Computed values

Compound & Space group & System & Theory & Result \\
\hline
ZrTiMo2C4 & P-1 & substitutional tantalum impurity at the zirconium site, 1 in every 4 substituted & r2SCAN+SOC & density of states within about 0.4 eV of the Fermi level 0.303 states/eV per atom \\
Ta3Mn & Pm-3n & neutral vacancy on the manganese sublattice, 32 atoms/cell & HSE06 hybrid DFT & density of states within about 0.4 eV of the Fermi level 0.683 states/eV per atom \\
BaCuSn & P63/mmc & substitutional gold impurity at the copper site, 1 in every 8 substituted & HSE06 hybrid DFT & substitution energy -0.9 eV \\
RhNiCuZn & F-43m & - & HSE06 hybrid DFT & density of states within about 0.4 eV of the Fermi level 0.615 states/eV per atom \\